{"compound": "Bi3Ca4", "space_group": "I-43d", "method": "r²SCAN+rVV10", "density ρ [g/cm³]": 5.92, "decomposition energy (negative if stable) [meV/atom]": 0, "atomisation energy per atom [eV atom⁻¹]": 3.39, "electronic density of states at the Fermi level N(E_F) [per eV per atom]": 0.71}
{"compound": "In7La24O48Sc", "space_group": "Cm", "system": "(021) face", "method": "DFT (r2SCAN)", "γ_surf [J m⁻²]": 0.8}